Simulation summary

Task: estimate the PBE result for tetragonal ZrTaCoSi2 (I-4m2) ((001) in-plane biaxial strain of -3%).
Answer: calculated band-gap energy 0.00 eV

Q: What does PBE+D3(BJ)-ATM give for trigonal NaLiS2 (P3m1)?
A: The calculated band-gap energy is 1.14 eV.

Task: estimate the BLYP result for Ga3Al3Sb4As2 (Pmm2).
Answer: calculated band-gap energy 0.00 eV

Task: estimate the revPBE result for cubic potassium hexachloromolybdate(IV) (Fm-3m).
Answer: calculated band-gap energy 0.00 eV

Q: What does LDA give for cubic gallium monosulfide (Fm-3m) (using the GaSe cell parameters)?
A: The calculated band-gap energy is 0.00 eV.
As measured, unstrained GaS (P63/mmc) has a band gap of 2.5 eV.

Q: What does PBE0@PBE give for BiSeCl (Pnma) (at 1.5 GPa)?
A: The calculated band-gap energy is 2.91 eV.

Task: estimate the PBE result for Li2ZnSnH8 (P-1) (at 5 GPa).
Answer: calculated band-gap energy 1.57 eV

Task: estimate the HSE06@PBE result for ZnZrI6 (R3) (+1.5% shear strain between [11-20] and [1-100]).
Answer: calculated band-gap energy 2.43 eV

Q: What does rev-vdW-DF2 give for PbGeSSe (Pm) (+1.2% biaxial strain in the (001) plane)?
A: The calculated band-gap energy is 0.71 eV.

Task: estimate the vdW-DF result for trigonal WNbAl10 (P312) (uniaxially strained by -1% along [0001]).
Answer: calculated band-gap energy 0.00 eV

Task: estimate the rSCAN result for trigonal Nb2GeO6 (P-3m1).
Answer: calculated band-gap energy 1.58 eV

Q: What does rev-vdW-DF2 give for HfTaNbC3 (P3m1) (-2% uniaxial strain along [0001])?
A: The calculated band-gap energy is 0.00 eV.